DFT results

1. C<sub>2</sub>H<sub>6</sub> on alpha-cristobalite SiO<sub>2</sub>(101) bearing 4.9 surface Si-CH<sub>3</sub> groups per nm², associative (non-dissociative) adsorption at 0.61 nm⁻²: RPBE-D3//r2SCAN+rVV10 (remark: not checked against measurements) E<sub>slab</sub>+ads − E<sub>slab</sub> − E<sub>ads</sub>,free -0.25 eV
2. scission of surface-bound CCCCC into surface-bound CCCC and a carbon adatom on Rh(111): RPBE//rev-vdW-DF2 E<sub>a</sub> from the adsorbed reactant 1.14 eV
3. Si (elemental silicon), Sb–N complex (Sb<sub>Si</sub>–N<sub>i</sub>), M<sub>tot</sub> = 1 μ_B at q = +1, M<sub>tot</sub> = 0 μ_B at q = 0: r²SCAN (remark: such values missed their lab check) Franck–Condon relaxation energy in charge state +1 after a vertical transition from charge state 0 0.30 eV, S<sub>HR</sub> in charge state +1, from the geometry of charge state 0 27, effective vibrational quantum ħΩ at charge +1 along the generalized coordinate Q between charge states +1 and 0 11 meV, Franck–Condon relaxation energy in charge state 0 after a vertical transition from charge state +1 0.42 eV, S<sub>HR</sub> in charge state 0, from the geometry of charge state +1 19, effective vibrational quantum ħΩ at charge 0 along the generalized coordinate Q between charge states +1 and 0 22 meV
4. a-TiO<sub>2</sub> with a surface OH coverage of 4.1 per nm², HfCl4 adsorbed on a full inhibitor layer of (dimethylamino)trimethylsilane (bound by SiMe3(NMe2) + H* → SiC3H9* + C2H7N; 3.4 per nm²), less one molecule per cell,, simulation cell cross-section 1.46 nm²: transition-state theory on HSE06-D3(BJ)//r2SCAN+rVV10 (remark: not checked against measurements; one patch of a glass that a learned potential made; with estimated vibrations) Arrhenius activation energy for molecular desorption (250 °C) 1.93 eV, log10 of the first-order rate constant for molecular desorption in s⁻¹ at 150 °C -4.6, log10 of the first-order rate constant for molecular desorption in s⁻¹ at 250 °C -0.1, log10 of the first-order rate constant for molecular desorption in s⁻¹ at 350 °C 2.8
5. aqueous Si-N bond scission in Si(NH<sub>2</sub>)<sub>2</sub>(OH)-NH<sub>2</sub> (a cluster representing silicon nitride) by HF in the presence of H<sub>3</sub>O⁺, associative reaction path, 1 M etchant as a preformed complex, 3 added explicit waters: DLPNO-CCSD(T)/CBS//B3LYP-D4 plus ωB97M-V/SMD solvation (remark: this method missed its lab check; the change with temperature is unreliable; another path, with a much lower barrier, may be taken instead; ωB97M-V's Si-N barriers are far below those from measured etch rates) base-10 logarithm of the per-bond Eyring rate in s⁻¹ at 80 °C and a pre-associated etchant concentration of 1 mol L⁻¹ 5.7
6. gaseous LaO⁻, anion of: lanthanum monoxide: ωB97M-V//ωB97X-D3(BJ) (remark: the ion may have a lower form) ground-state spin multiplicity (2S + 1) 1
7. amorphous multicomponent oxide with In, Ga and Zn cations in a mole ratio of 2:1:2, Ga atom (neighbours O at 1.84, 1.85, 1.88 and 1.90 Å; nearest metal Zn at 2.89 Å; 3.3 Å from the defect) at an O vacancy (charge +2; the missing O was bonded to 2 In, 1 Ga and 1 Zn; nearest metals Zn at 1.9 Å, Ga at 2.0 Å, In at 2.4 Å, In at 2.6 Å and Ga at 3.3 Å): LAK ΔSCF on r2SCAN geometries (remark: not checked against measurements; a learned potential made the glass; without the cell's charged background, about 0.2 eV higher per unit of positive charge) Ga 2p BE shift vs. mean Ga BE of the defect-free film 0.38 eV
8. MgO (Fm-3m), interstitial H, charge -1, no free-carrier scattering, 1e20 defects/cm³: HSE06 (partly with r2SCAN force constants) + T-matrix and Boltzmann transport (remark: the same calculation in r2SCAN missed its lab check on dopants that give free carriers; the defect's scattering is probably a little low) lattice contribution to thermal conductivity at 300 K including boundary scattering with L<sub>b</sub> = 20 nm 16.1 W/m·K, lattice contribution to thermal conductivity at 300 K including boundary scattering with L<sub>b</sub> = 100 nm 24.7 W/m·K, lattice contribution to thermal conductivity at 300 K including boundary scattering with L<sub>b</sub> = 1000 nm 32.9 W/m·K
9. perovskite phase of BaTiO<sub>3</sub>, (110) film at -2% biaxial strain, space group Amm2: GGA-PBEsol (remark: not checked against measurements) ΔE<sub>strain</sub> relative to the unstrained structure 44.0 meV per formula unit, average in-plane stress (tensile positive) -6.3 GPa
10. dissociation of an isolated SiF(OH)<sub>3</sub> molecule into Si(OH)<sub>3</sub> and F⁻ upon capture of a free electron: r2SCAN-D4//ωB97X-D3(BJ) (remark: not checked against measurements) 0 K thermochemical threshold energy 3.56 eV
11. dissociation of adsorbed SiH<sub>2</sub>I into adsorbed SiHI and H on Si/Ti-terminated C54 TiSi<sub>2</sub>(131) (a < b < c setting): RPBE//rev-vdW-DF2 (remark: not checked against measurements) reaction energy relative to isolated adsorbed species, without coadsorbate interactions -0.21 eV
12. rutile germanium(IV) oxide, Si<sub>i</sub> migration, path: the lowest for long-range travel along one line, charge +4: r²SCAN (remark: not checked against measurements) energy barrier to migration with the cell volume changed hydrostatically by -1.5% 0.802 eV, energy barrier to migration with the cell volume changed hydrostatically by +1.5% 0.829 eV, migration barrier E<sub>m</sub> (ε<sub>biaxial</sub> = -2%, (001) plane) 0.717 eV, migration barrier E<sub>m</sub> (ε<sub>biaxial</sub> = +2%, (001) plane) 0.835 eV, diffusion barrier for the most favourable orientation under uniaxial [100] loading, strain -1% 0.921 eV, diffusion barrier for the most favourable orientation under uniaxial [100] loading, strain +1% 0.934 eV
13. Si<sub>0.5</sub>Ge<sub>0.5</sub>(100)-2×1 passivated with one chlorine atom per dimer atom, one impact of a neutral 25 eV Ar atom, incident along the normal, aimed at a point 0.1 Å from the highest atom, which is Cl, on a line that passes 0.10 Å from Cl 2.0 Å above the top and 0.75 Å from Ge at the top, slab at 0 K: r2SCAN+rVV10 on r2SCAN geometries (remark: not checked against measurements; one trajectory, not a mean) ΔE from the pre-impact slab and free projectile to the relaxed slab and everything that left it, at rest 6.20 eV
14. underdense amorphous InGaZnO<sub>4</sub> of density 5.53 g/cm³, Ga atom (bonded to 4 O at 1.83 to 1.88 Å), no defects, quench #7: r²SCAN (remark: such values missed their lab check; a learned potential made the glass) ⁷¹Ga quadrupolar coupling constant C_Q 17.8 MHz, quadrupolar asymmetry parameter η<sub>Q</sub> 0.69
15. splitting of a free ZrFCl molecule into neutral ZrCl and F fragments: ωB97M-V//ωB97X-D3(BJ) (remark: not checked against measurements; a ground state's spin is unsure) bond dissociation energy at 0 K 6.83 eV
16. 4-layer stack of BN in Ab Bc Cb Ac stacking, bottom-up stacking notation, uppercase anions: optB86b-vdW (remark: not checked against measurements) lattice constant (fixed at the monolayer value) 2.510 angstrom, interlayer binding energy E<sub>b</sub> per interface 25.24 meV Å⁻², potential step ΔV (upper minus lower vacuum) 0.0 mV, out-of-plane 2D polarization (positive upward) 0.000 pC/m